{"compound": "GaAl4Sb5", "space_group": "R3m", "system": "(11-20) surface, 6.5 Å film", "method": "DFT (LDA)", "remark": "doubtful: it includes the strain energy of another functional's geometry", "surface energy γ [J m⁻²]": 0.7}
{"compound": "In3Al2GaP3As3", "space_group": "Cm", "method": "revPBE", "computed bandgap [eV]": 1.3}
{"compound": "MnMo", "space_group": "Cmmm, #65", "system": "(010) surface plane, film 6.4 angstroms in thickness", "method": "DFT-PBEsol", "remark": "doubtful", "surface energy γ [J m⁻²]": 2.9}
{"compound": "MoNb", "space_group": "I41/amd, #141", "system": "(110) surface plane, film 6.7 angstroms in thickness", "method": "DFT (LDA)", "remark": "doubtful: the k-mesh, or the interpolation on it, may be too coarse", "density of states within about 0.2 eV of the Fermi energy [states/eV per atom]": 1.163}
{"compound": "GaInS2", "space_group": "R3m, #160", "system": "ultrathin sheet, 3 ML", "method": "PBE+D3(BJ)", "remark": "doubtful", "computed bandgap [eV]": 1.2}
{"compound": "MgI2", "system": "Br substituting for I in a sheet, 1 in 24", "method": "DFT-PBE", "VBM depth below vacuum [eV]": 6.5}
{"compound": "CdHg2Te4Zn", "space_group": "I-4, #82", "method": "PBE0+D3(BJ)", "computed widest band gap in the vicinity of the Fermi level [eV]": 1.509, "computed ε(lowest unoccupied) − ε(highest occupied) [eV]": 1.509}
{"compound": "Fe2Co3PtNi2", "space_group": "R3m", "method": "EAM (force field)", "remark": "doubtful: the cell and its end members may not have kept one structure", "excess enthalpy over a mechanical mixture of R3m FeCo2Ni and R3m FePt2Ni [meV atom⁻¹]": -21.47}